Calculated properties

* InGaAs (In fraction 0.5)/In0.8125Ga0.1875As0.1875P0.8125 heterostructure, coherently strained to (001)-oriented In0.375Ga0.625As: HSE06 + spin-orbit coupling barrier height for electrons going from In0.5Ga0.5As to In0.8125Ga0.1875As0.1875P0.8125 0.211 eV, barrier height for holes going from In0.5Ga0.5As to In0.8125Ga0.1875As0.1875P0.8125 0.363 eV, computed E_g(In0.5Ga0.5As) 0.708 eV, computed E_g(In0.8125Ga0.1875As0.1875P0.8125) 1.28 eV
* cubic ScPd3(111) deposited on orthorhombic AlGaN2(100) [wurtzite (11-20)]: r²SCAN+rVV10 minimum atom–atom distance between film and substrate 2.13 angstrom, dipole potential step across the interface -0.149 eV
* Cmcm CaTi2O4(001) on Fd-3m Si(110): r²SCAN+rVV10 with HSE06 band edges (remark: this method failed a lab check: a barrier's change between two metals on one substrate) n-type Schottky barrier height 0.720 eV, p-type Schottky barrier height 0.396 eV
* P-31c Ti6O(0001) on Fm-3m Li3Sb(111): r²SCAN+rVV10 minimum atom–atom distance between film and substrate 2.64 angstrom, dipole potential step across the interface 2.04 eV
* SnSe2/PdS2 bilayer: r²SCAN+rVV10 interlayer binding energy 14.4 meV/Å^2, interlayer spacing 3.29 angstrom, interlayer dipole step 0.0397 eV
* cubic ZnCr2O4(111) deposited on trigonal GeO2(10-10): r²SCAN+rVV10 minimum atom–atom distance between film and substrate 1.80 angstrom
* Ti6SnN3 (#63), compare: mixture: RPBE GGA-RPBE atomic volume 13.46 Å^3/atom, RPBE formation energy -1.080 eV per atom, largest atomic magnetic moment calculated with the RPBE functional 0.08 Bohr magnetons
* cubic LiCl(100)/tetragonal KInTe2(100) stack, fit 2: r²SCAN+rVV10 with HSE06 band edges barrier height for holes going from LiCl to KInTe2 -2.32 eV, barrier height for electrons going from KInTe2 to LiCl 3.97 eV
* LiZnBe5BO8 (#111): r2SCAN bulk modulus B_0 206 GPa
* Li2ZnBe3B2O8 (P-4), (103) surface: r2SCAN surface energy per unit area 1.40 J/m^2
* orthorhombic TiSi(110) deposited on cubic BeSe(110): r²SCAN+rVV10 (remark: this method failed a lab check: work of separation) interfacial work of separation 1.03 J/m^2
* Hf5AlSn3 (P63/mcm): r2SCAN bulk modulus B_0 121 GPa
* hexagonal YSi2(10-10) deposited on cubic CaS(100), fit 2: r²SCAN+rVV10 (remark: this method failed a lab check: work of separation) interfacial work of separation 0.523 J/m^2
* orthorhombic TiB(101) deposited on cubic Li3Sb(111): r²SCAN+rVV10 minimum atom–atom distance between film and substrate 2.18 angstrom, dipole potential step across the interface 0.748 eV
* monolayer antimonene on PdTe2: r²SCAN+rVV10 with HSE06 band edges (remark: this method failed a lab check: a barrier's change between two contacts, against spectra) n-type Schottky barrier height 0.906 eV, p-type Schottky barrier height 0.564 eV
* LaBN2 (R-3c): r2SCAN modulus of elasticity in shear 55 GPa, tensile modulus 147 GPa
* orthorhombic NiSi(001) contact on rhombohedral Ga2O3(01-12): r²SCAN+rVV10 with HSE06 band edges (remark: this method failed a lab check: a barrier's change between two metals on one substrate) n-type Schottky barrier height 0.896 eV, p-type Schottky barrier height 3.74 eV
* tetragonal Pb2ZrTiO6(100) [perovskite (110)]/cubic LiZnN(110) stack: r²SCAN+rVV10 with HSE06 band edges barrier height for holes going from Pb2ZrTiO6 to LiZnN -1.65 eV
* cubic NaBr(100) deposited on tetragonal LaOBr(001): r²SCAN+rVV10 interfacial work of separation 0.364 J/m^2, minimum atom–atom distance between film and substrate 2.87 angstrom, dipole potential step across the interface -0.369 eV
* hexagonal Os(0001) deposited on tetragonal Ta2Se(001): r²SCAN+rVV10 interfacial work of separation 1.60 J/m^2, minimum atom–atom distance between film and substrate 2.47 angstrom, contact potential difference 1.65 eV
* P-3m1 Sb2Te(0001) on R3m InGaZnO4(11-20): r²SCAN+rVV10 (remark: this method failed a lab check: work of separation) interfacial work of separation 0.517 J/m^2
* Fm-3m LaBi(100) on P-3m1 BaMg2Sb2(10-11): r²SCAN+rVV10 (remark: this method failed a lab check: work of separation) interfacial work of separation 0.825 J/m^2
* tetragonal CuGaTe2(110) deposited on rhombohedral GeTe(11-20): r²SCAN+rVV10 interfacial work of separation 0.725 J/m^2, minimum atom–atom distance between film and substrate 2.64 angstrom, dipole potential step across the interface -0.00309 eV
* PdHf3O8 (#30): r2SCAN net spin moment 0.00 μ_B/atom
* Ir on Ge(001): r²SCAN with HSE06 band edges n-type Schottky barrier height 0.749 eV, p-type Schottky barrier height -0.0959 eV [experiment: Ir on Ge: Schottky barrier for electrons 0.42 eV (300 K, n-type)]
* PrGaSi (#187), partner: Cu(111): r²SCAN+rVV10 interfacial adhesion work W_adh with Cu(111) at the r²SCAN+rVV10 level 2.47 J/m^2
* cubic DyH2(110) contact on cubic ZnS(110): r²SCAN+rVV10 with HSE06 band edges (remark: this method failed a lab check: a barrier's change between two metals on one substrate; 4f levels left out) n-type Schottky barrier height 0.949 eV, p-type Schottky barrier height 2.45 eV
* tetragonal ZnGeP2(100) deposited on cubic GaP(100), fit 2: r²SCAN+rVV10 interfacial work of separation 2.54 J/m^2, minimum atom–atom distance between film and substrate 2.34 angstrom, dipole potential step across the interface -0.230 eV
* Ni(111) on top of SrSnO3(001): r²SCAN+rVV10 (remark: this method failed a lab check: a work of adhesion's change between two substrates) interfacial work of separation 1.97 J/m^2, effective work of adhesion min(W_sep, 2γ_metal) 1.97 J/m^2, θ_c 102 deg
* W6RuC7 (#187): PBEsol mean atomic volume 10.2 Å^3/atom
* orthorhombic LaScO3(100) deposited on orthorhombic LaRhO3(001): r²SCAN+rVV10 interfacial work of separation 3.08 J/m^2, minimum atom–atom distance between film and substrate 2.03 angstrom, dipole potential step across the interface -0.101 eV
* P41212 SiO2(101) on P63/mmc WSe2(0001): r²SCAN+rVV10 with HSE06 band edges barrier height for holes going from SiO2 to WSe2 -4.41 eV, barrier height for electrons going from WSe2 to SiO2 1.73 eV